When Ru2RhCo (space group P2/m) is calculated with DFT (PBEsol) (remark: without LO-TO splitting), the highest phonon wavenumber at q = 0 (without LO–TO splitting) is 257 cm⁻¹.
When ZrSnPtS6 (space group Cm) (on the lattice of ZrSnPtSe6) is calculated with r²SCAN+D3(BJ) (remark: without LO-TO splitting), the highest phonon wavenumber at q = 0 (without LO–TO splitting) is 330 cm⁻¹.
We ran r2SCAN meta-GGA on MgCd2SSe2 (space group P3m1) (remark: without LO-TO splitting) and found that its highest phonon wavenumber at q = 0 (without LO–TO splitting) is 280 cm⁻¹.
We ran DFT (PBEsol) on TaWMo2 (space group Cmmm) (remark: without LO-TO splitting) and found that its highest phonon wavenumber at q = 0 (without LO–TO splitting) is 241 cm⁻¹.